When F-43m AlAs with [C_Al] = 1.4×10²¹ cm⁻³ (6.25% of Al sites) (periodic dopants in the neutral charge state, lattice vectors of the r2SCAN-relaxed undoped host, spin-orbit effects omitted) is calculated with TASK on r2SCAN geometries (remark: not checked against measurements), the mean energy of the majority-spin C p level in the conduction band (above the valence band edge) is 3.02 eV, the bottom of the majority-spin C p level in the conduction band (above the valence band edge) is 2.70 eV, the top of the majority-spin C p level in the conduction band (above the valence band edge) is 3.23 eV, the filling of the majority-spin C p level in the conduction band is 0.0 % and the share on C of the majority-spin C p level in the conduction band is 29 %.